DFT results

compound  symmetry  theory  unsigned quadrupole coupling constant (QCC) of Ga [MHz]  frequency of the uppermost Ga NQR line [MHz]  main component Vzz of the EFG tensor at Sn [×10²¹ V/m²]  tin electric field gradient (EFG) asymmetry parameter
La-Ga-Sn compound LaGaSn  P3m1, no. 156  DFT-r2SCAN  0.245  0.122  -6.38  0.00